DFT results

clean (100)-oriented TiN surface, GaCl3 adsorbed on a full inhibitor layer of butanethiol (bound by BuSH → C4H9S* + ½ H2; 5.6 per nm²), 1.78 nm² cell, gas at 10 Pa / transition-state theory on r²SCAN+rVV10 (remark: not checked against measurements; the reference layer relaxed to a lower form; with estimated vibrations) / log₁₀ of the equilibrium fractional surface coverage of the undissociated molecule at 250 °C, reactions excluded: -9.0
amorphous Al2O3 with 7.2 OH per nm², reaction O-H* + MoO2(acac)2 → O-MoO2(acac)* + Hacac (MoO2(acac)2 = bis(acetylacetonato)dioxomolybdenum) at a full inhibitor layer of acetylacetone (enol) (bound by Hacac + OH* → C5H7O2* + H2O; 3.6 per nm²), 1.11 nm² cell, gas at 10 Pa / transition-state theory on HSE06-D3(BJ)//r²SCAN+rVV10 (remark: not checked against measurements; one patch of a glass that a learned potential made; the slab has a lower form; with estimated vibrations) / decadic logarithm of the reverse reaction rate constant, k in s⁻¹, at 250 °C: -8.3 / base-10 logarithm of the reactive sticking coefficient, 250 °C: -27.0
Ru(0001), with a quarter layer of O in hcp hollows (2×2), reaction [C6H6N]H* + Ru(EtCp)2 → [C6H6N]Ru(EtCp)* + EtCpH (Ru(EtCp)2 = bis(ethylcyclopentadienyl)ruthenium) at a full inhibitor layer of aniline (bound by aniline → C6H6N* + ½ H2; 4.0 per nm²), less one molecule per cell,, 1.76 nm² cell / r²SCAN+rVV10 / q_Bader of the reacting H atom at the transition state: 0.31 e / q_Bader of the reacting N atom at the transition state: -1.12 e / q_Bader of the reacting Ru atom at the transition state: 0.78 e / q_Bader of the reacting C atom at the transition state: -0.17 e
clean (111) surface of rhodium, MoCl5 adsorbed on a full inhibitor layer of butanethiol (bound by BuSH → C4H9S* + ½ H2; 7.0 per nm²), less one molecule per cell,, 0.99 nm² cell / r²SCAN+rVV10 (remark: not checked against measurements; r2SCAN+rVV10's magnetism here may be an artefact; the adsorbed precursor is ionized, so this holds only at about one per cell; the reference layer relaxed to a lower form) / adsorption energy of the intact molecule, negative when bound: -1.40 eV